Compound  Case  Method  Remark  Reaction energy per molecule (from the uncoated surface and the gas, negative if favourable) [eV]
OH-terminated α-Al2O3(0001) with a bridging OH density of 15.3 nm⁻²  ordered monolayer of the silanetriol C10H7F17O3Si (O-H* + R-Si(OH)3 → O-Si(OH)2R* + H2O, R = 1H,1H,2H,2H-perfluorodecyl), 3.41 molecules/nm², 2 per cell  BEEF-vdW on rev-vdW-DF2 geometries  not checked against measurements; the silanes aren't cross-linked  -0.69